First-principles data

| compound | system | theory | remark | shortest bond length O-Ga [Å] | longest bond length O-Ga [Å] | bond length O-Si (to the adsorbate) [Å] |
|---|---|---|---|---|---|---|
| β-Ga2O3 (010) surface without adsorbates | surface O atom (bonded to 2 Ga, and to Si of the adsorbate; 0.2 Å above the adsorbate-free surface's top heavy atom) beside reacted SiMe2(NMe2)2 (split into C4H12NSi (on Ga and O) and C2H6N (on Ga)), at a coverage of 0.73/nm² | r2SCAN+rVV10 | the surface is metastable, as it has a lower form; other products may be lower | 1.95 | 2.16 | 1.67 |